Q: What does DFT (PBEsol) give for SnHfO3 (R3m, No. 160)?
A: The wavenumber of the lowest-lying optical phonon at the Brillouin zone centre (negative if imaginary) is 123.0 cm⁻¹, the average high-frequency dielectric constant is 5.821, the mean phonon thermal conductivity κ_ph at a temperature of 300 K is 5.010 W/m·K, the basal-plane (⊥ c) lattice thermal conductivity at room temperature is 5.524 W/m·K, the lattice thermal conductivity κ_L along c at room temperature is 3.982 W/m·K and the average lattice thermal conductivity of the isotopically pure crystal at room temperature is 5.044 W/m·K.